Computed values

## triclinic MnNi₃O₁₂Y₄ [P-1]
r2SCAN+U results
energy above hull: 0.0 meV/atom
density: 6.03 g/cm³

## rhombohedral CaCoF₆ [R-3]
r2SCAN+U results
magnetisation: 0.11 T

## Sr3SbO6 [R-3]
r²SCAN results
states at the Fermi level: 0.71 per eV per atom

## tetragonal Ga₄Sc₄Y₅ [I4/m]
r²SCAN results
bulk modulus: 59 GPa

## tetragonal AuGa₂NiRh₄ [P4/mmm]
r²SCAN results
site moments (Ni): 1.12 μB
site moments (Rh): 0.46 μB
site moments (Au): 0.06 μB

## monoclinic C₃Ge₃Ta₂Y₄ [C2/c]
r²SCAN results
mean Bader basin volume (Y): 15.0 Å³
mean Bader basin volume (Ta): 14.5 Å³
mean Bader basin volume (Ge): 25.9 Å³
mean Bader basin volume (C): 15.8 Å³

## triclinic C₁₅H₁₃ClN₂OS [P-1]
r2SCAN+rVV10 results
quadrupole coupling size (S): 33.5 MHz
highest NQR line (S): 18.0 MHz
field gradient Vzz (Cl): 34.7 ×10²¹ V/m²
field gradient's asymmetry (Cl): 0.11
quadrupole coupling size (Cl): 68.5 MHz
highest NQR line (Cl): 34.3 MHz

## AcTl2O [P4/nmm]
r2SCAN+rVV10 results
states at the Fermi level per eV per atom of its element (Ac 6d): 0.17
states at the Fermi level per eV per atom of its element (Ac 5f): 0.044
states at the Fermi level per eV per atom of its element (Tl 6s): 0.049
states at the Fermi level per eV per atom of its element (Tl 6p): 0.39
states at the Fermi level per eV per atom of its element (O 2p): 0.027

## monoclinic K₂LaPrS₄ [P2/m]
r2SCAN+rVV10 results
nearest neighbours (Pr–S): 2.88 Å
nearest neighbours (La–S): 2.90 Å
nearest neighbours (K–S): 3.21 Å

## rhombohedral Am₃CeO₈ [R-3m]
r²SCAN results
states at Fermi level with spin-orbit coupling: 0.63 per eV per atom

## triclinic CuLu₂O₁₄S₂Te₂ [P-1]
r2SCAN+U results
nearest neighbours (S–O): 1.46 Å
nearest neighbours (Te–O): 1.88 Å
nearest neighbours (Cu–O): 1.95 Å
nearest neighbours (Lu–O): 2.21 Å

## tetragonal H₆LiN₃Na₂ [P4₂/m]
HSE06 results
calculated least direct gap: 4.08 eV
calculated band gap with spin-orbit coupling: 3.99 eV

## orthorhombic Br₂Fr₂MnO₆V₂ [Cmm2]
r2SCAN+U results
largest spin moment within a sphere: 4.06 μB

## BiScO3 [Pnma]
r²SCAN results
electrons per atom (filled shells, Bi 6s): 1.7
band centre from the valence band top (filled shells, Bi 6s): -7.97 eV
electrons per atom (filled shells, Bi 6p): 1.4
band centre from the valence band top (filled shells, Bi 6p): -3.21 eV
electrons per atom (filled shells, Sc 3d): 1.2
band centre from the valence band top (filled shells, Sc 3d): -2.66 eV

## cubic Al [P4₁32]
r²SCAN results
bulk modulus: 81 GPa
experimental value: Al (Fm-3m): bulk modulus = 75 GPa (293 K)

## tetragonal MgPt₃Sc₂ [P4/mmm]
r²SCAN results
resistivity times mean free path along worst axis: 9.93 ×10⁻¹⁶ Ω m²

## orthorhombic Fe₄PtRh₃ [Pmma]
r²SCAN results
states at the Fermi level per eV per atom of its element (Fe 3d): 1.06
states at the Fermi level per eV per atom of its element (Rh 4d): 0.32
states at the Fermi level per eV per atom of its element (Pt 5d): 0.28

## orthorhombic GeLi₂O₄Pb [Pmn2₁]
r²SCAN results
mean Bader basin volume (Li): 3.2 Å³
mean Bader basin volume (Pb): 22.8 Å³
mean Bader basin volume (Ge): 8.0 Å³
mean Bader basin volume (O): 15.7 Å³

## VPO4·H2O [C2/c]
r2SCAN+U results
magnetisation: 0.27 T

## trigonal Br₂Ca₆IN₃ [P-3m1]
r²SCAN results
shear modulus: 39.0 GPa
Young's modulus: 95.8 GPa
Poisson ratio: 0.23
density: 3.72 g/cm³
hydrostatic bulk modulus: 58.6 GPa
universal anisotropy index: 0.20

## Tb2OsB6 [Pbam]
r²SCAN results
permittivity at 633 nm (ε1): 14
permittivity at 633 nm (ε2): 14

## tetragonal Cu₃La₄O₄S₄ [I-42m]
r²SCAN results
absorption of a small sphere in water (400 to 700 nm): 1.7 μm²/μm³
absorption of a small sphere in water (700 to 1350 nm): 1.2 μm²/μm³

## monoclinic Cu₃F₁₂InK₂ [C2/m]
r²SCAN results
field gradient Vzz (K): -2.70 ×10²¹ V/m²
field gradient's asymmetry (K): 0.40
quadrupole coupling size (K): 3.94 MHz
highest NQR line (K): 2.02 MHz
field gradient Vzz (In): -15.1 ×10²¹ V/m²
field gradient's asymmetry (In): 0.68

## orthorhombic BaO₂Zn [Pnma]
r²SCAN results
mean Bader charge (Ba): 1.54 e
mean Bader charge (Zn): 1.18 e
mean Bader charge (O): -1.36 e